Simulation summary

[r²SCAN+U] Mg2MnTaO6 in P1, triclinic: mean Bader basin volume V_Bader of Mg = 4.7 Å3, mean Bader basin volume V_Bader of Mn = 8.1 Å3, mean Bader basin volume V_Bader of Ta = 9.0 Å3, mean Bader basin volume V_Bader of O = 13.3 Å3
[r2SCAN meta-GGA] FeNiAu in Imm2, orthorhombic: mean Bader basin volume V_Bader of Fe = 10.5 Å3, mean Bader basin volume V_Bader of Ni = 11.6 Å3, mean Bader basin volume V_Bader of Au = 18.4 Å3
[r2SCAN meta-GGA] MgRh2Zn2 in C2/m, monoclinic: mean Bader basin volume V_Bader of Mg = 5.3 Å3, mean Bader basin volume V_Bader of Rh = 19.8 Å3, mean Bader basin volume V_Bader of Zn = 13.2 Å3
[r2SCAN meta-GGA] TiCo4Ge6 in I-42m, tetragonal: mean Bader basin volume V_Bader of Ti = 11.2 Å3, mean Bader basin volume V_Bader of Co = 12.3 Å3, mean Bader basin volume V_Bader of Ge = 16.2 Å3